Calculated properties

When MnWB$_4$ (space group Immm) is calculated with HISS (remark: doubtful: the cell and its end members may not have kept one structure), the mixing enthalpy with respect to P6/mmm MnB$_2$ and P6/mmm WB$_2$ is -106.4 meV atom⁻¹.